Calculated properties

formula	symmetry	method	remark	density of electronic states g(E) within roughly 0.4 eV on either side of the Fermi level [states/eV per atom]
La-Sn-Pb compound LaSnPb₂	P4/mmm	DFT-PBE	doubtful: the average over energy may be far from the value at the Fermi level itself, and can even change the other way	0.622